Calculated properties

HSE06 (partly with r²SCAN force constants) + T-matrix and Boltzmann transport predicts that interstitial B in MgO in Fm-3m (charge +3, no free-carrier scattering) (remark: the same calculation in r2SCAN missed its lab check on dopants that give free carriers; the defect's scattering is probably a little low) has a lattice thermal conductivity at 300 K (1e17 defects/cm³) of 54.8 W/(m K), a lattice thermal conductivity at 300 K (1e18 defects/cm³) of 54.5 W/(m K), a lattice thermal conductivity at 300 K (1e19 defects/cm³) of 51.5 W/(m K), a lattice thermal conductivity at 300 K (1e20 defects/cm³) of 36.2 W/(m K) and a lattice thermal conductivity at 300 K (1e21 defects/cm³) of 16.2 W/(m K).

RPBE//r²SCAN+rVV10 gives a neutral As atom on Si's site in clean Sb-terminated Si(001)-(2×1) (2.36 nm² cell) (remark: r2SCAN+rVV10 missed its lab check; includes a rearrangement of the surface) a segregation energy from the ninth atomic layer to the third atomic layer (under a dimer row) (negative if favourable) of 0.02 eV.

ωB97M-V/SMD//B3LYP-D4 gives the aqueous reaction HF + SiF2(OSiH3)2 → SiF3(OSiH3) + SiH3(OH) (undissociated molecules at 1 mol/L in pure water, no explicit solvent) (remark: checked against only a few measurements; the continuum hydrates HF too weakly) a Gibbs energy of reaction at 25 °C of -13.7 kJ/mol and an electronic energy of reaction of -11.5 kJ/mol.

ωB97M-V//r²SCAN+rVV10 gives the reaction Mo(CO)6 → Mo(CO)5* + CO at a full inhibitor layer of HCOOH (bound by HCOOH + OH* → CHO2* + H2O; 4.1 per nm²) on amorphous SiO2 with 4.1 OH per nm² (1.45 nm² cell) (remark: not checked against measurements; an unconfirmed saddle; one patch of a glass that a learned potential made; the slab has a lower form) a transition-state energy (relative to the separated reactants) of 0.75 eV, an activation barrier (from the adsorbed state) of 1.33 eV and a shift of the transition-state energy by the inhibitor (inhibited less uninhibited surface, each at its best site) of 0.54 eV.

TASK predicts that oxygen vacancy near the SiO2/GaN(1-100) interface (3.5 Å into the amorphous SiO2 from interface 2, at a site bonded to 2 Si) (remark: one site in one model; shallow levels aren't counted) has a stable charge with the Fermi level at the VBM of GaN of 2 e and a stable charge with the Fermi level at the CBM of GaN of 0.00 e.

a collision-limit estimate on CCSD(T)//PBE0-D3(BJ) predicts that the gas-phase reaction Fe(CO)4(py) → Fe(CO)3(py) + CO (py: pyridine) (remark: not checked against measurements; a ground state's spin is unsure; a large T1 diagnostic) has a log10 of an upper bound on the high-pressure rate constant in s⁻¹ (200 °C) of 5.1, a log10 of an upper bound on the high-pressure rate constant in s⁻¹ (300 °C) of 7.6 and a log10 of an upper bound on the high-pressure rate constant in s⁻¹ (400 °C) of 9.4.

rev-vdW-DF2 gives the reaction Si3H8* → SiH3SiHSiH3* + H* on Si-terminated hexagonal MoSi2(10-11) (remark: this method missed its lab check; the saddle is mainly another motion than the bond's breaking) an activation barrier from the adsorbed reactant of 0.19 eV and an energy of the transition state relative to the gas-phase reactant of -0.33 eV.

optB88-vdW//rev-vdW-DF2 predicts that HfCl4 on Hf/N-terminated HfN(100) (remark: the same calculation in rev-vdW-DF2 missed its lab check on binding energies; the program warned about an electronic state) has a harmonic free energy of adsorption at 10 Pa (200 °C) of -3.09 eV, a harmonic free energy of adsorption at 10 Pa (300 °C) of -2.80 eV and a harmonic free energy of adsorption at 10 Pa (400 °C) of -2.52 eV.

HSE06-D3(BJ)//r²SCAN+rVV10 predicts that tricarbonyl(trimethylenemethane)ruthenium adsorbed on amorphous WO3 with an OH density of 4.1 nm⁻², as a model of native W oxide (1.46 nm² cell) (remark: not checked against measurements; one patch of a glass that a learned potential made) has a molecular adsorption energy (negative if bound) of -0.64 eV.

LAK on r²SCAN geometries predicts that Te-substituted Si3Ge (P-4m2, 6.25% of Ge atoms replaced, dopant density 7.5×10²⁰ cm⁻³) (ordered alloy, periodic array of neutral dopants, at the undoped r2SCAN lattice, no spin-orbit coupling) (remark: the same calculation in HSE06 missed its lab check) has a theoretical change in the band gap on doping (between the host-like band edges) of -0.264 eV.

scalar-relativistic MP2 predicts that an isolated neutral Ne–Mn atom pair (lowest electronic state found, head-on collision, by centre-of-mass energy) (remark: not checked against measurements) has a distance of closest approach (at 1000 eV) of 0.403 Å and a distance of closest approach (at 3000 eV) of 0.2541 Å.

r²SCAN + a Boltzmann size-effect model predicts that D022 Al3Ta in I4/mmm ((111) top surface, current in that plane and perpendicular to [1-10], single crystal with fully diffuse surfaces, D022 structure) (remark: not checked against measurements; its bulk resistivity comes from a calculation that missed its lab check) has a thin-film resistivity at 295 K (5 nm thick) of 72.5 μΩ cm, a thin-film resistivity at 295 K (10 nm thick) of 51.9 μΩ cm and a thin-film resistivity at 295 K (20 nm thick) of 39.8 μΩ cm.